Calculated properties

compound & system & functional & remark & E_B(Al 2p3/2) − E_B(substrate Al 2p3/2) [eV] \\
\hline
bare alpha-Al2O3 (0001) & surface Al atom (bonded to 3 O, and to O of the adsorbate; 0.3 Å above the adsorbate-free surface's top heavy atom) beside intact adsorbed COS, areal coverage of 0.73 per square nanometer & PBEsol ΔSCF on r2SCAN+rVV10 geometries & its lab check passed, but had no case like this & 0.31 \\